* ordered WIn0.5Ga0.5O4 (space group #44), at 6 GPa: r2SCAN lowest optical-branch frequency at the BZ center (negative for an imaginary mode) 85.91 cm⁻¹
* ordered NaBa0.5Sr0.5P (space group #115): N12 lowest optical-branch frequency at the BZ center (negative for an imaginary mode) 58.29 cm⁻¹, relative permittivity εr (electronic contribution, averaged over directions) 6.295, direction-averaged n(0) 2.509
* In4N2PSb (space group #156), -2% biaxial strain in the (0001) plane: CHGNet 0.3.0 (machine-learned potential) (remark: doubtful: it relaxed to a cell whose proportions differ from the given one's by over 8%) lowest optical-branch frequency at the BZ center (negative for an imaginary mode) 15.85 cm⁻¹
* Hf2SiC (space group P63/mmc), on the lattice of Hf2SiN: r2SCAN lowest optical-branch frequency at the BZ center (negative for an imaginary mode) 69.42 cm⁻¹
* Ta8Ag (space group #139): r2SCAN lowest optical-branch frequency at the BZ center (negative for an imaginary mode) 81.19 cm⁻¹
* AuCN (space group R3m): PBEsol+D3(BJ) (remark: doubtful: it relaxed to a cell whose proportions differ from the given one's by over 8%) lowest optical-branch frequency at the BZ center (negative for an imaginary mode) 235.1 cm⁻¹
* Hf2InN (space group #166): r2SCAN lowest optical-branch frequency at the BZ center (negative for an imaginary mode) 83.16 cm⁻¹, phonon-limited basal-plane resistivity at 300 K 22.66 μΩ cm, phonon contribution to the c-axis resistivity at 300 K 27.33 μΩ cm, e-ph coupling constant 0.418, mean free path of electrons at 300 K 7.615 nm
* KNa2BiBr6 (space group R3): MACE-MPA-0 (machine-learned potential) lowest optical-branch frequency at the BZ center (negative for an imaginary mode) 40.10 cm⁻¹
* K2NiF4-type Ca2SiO4, +1.6% uniaxial strain along [110]: PBEsol lowest optical-branch frequency at the BZ center (negative for an imaginary mode) 179.8 cm⁻¹, relative permittivity εr (electronic contribution, averaged over directions) 3.798, direction-averaged n(0) 1.949 [lab value: unstrained Ca2SiO4 (larnite): refractive index = 1.715 (at 589 nm, single tabulated value)]
* IrN2 (space group #14), -1.2% biaxial strain in the (010) plane: PBEsol lowest optical-branch frequency at the BZ center (negative for an imaginary mode) 180.2 cm⁻¹
* HgZn3S3Te (space group R3m), -0.8% uniaxial strain along [1-100]: r2SCAN (remark: doubtful: the cells may differ in a second way, such as a distortion that only some of them made, so their differences needn't come from the stated change) lowest optical-branch frequency at the BZ center (negative for an imaginary mode) 13.69 cm⁻¹
* In2BiSbS2 (space group Cm): rVV10 lowest optical-branch frequency at the BZ center (negative for an imaginary mode) 40.49 cm⁻¹
* Mg2Y6Ga3Si (space group I4mm): SevenNet-l3i5 (machine-learned potential) lowest optical-branch frequency at the BZ center (negative for an imaginary mode) 65.49 cm⁻¹
* CrB-type YSi: CHGNet 0.3.0 (machine-learned potential) lowest optical-branch frequency at the BZ center (negative for an imaginary mode) 66.51 cm⁻¹
* W2ZnS4 (space group Fd-3m): r2SCAN lowest optical-branch frequency at the BZ center (negative for an imaginary mode) -325.9 cm⁻¹
* Al (space group R-3m): r2SCAN lowest optical-branch frequency at the BZ center (negative for an imaginary mode) 12.62 cm⁻¹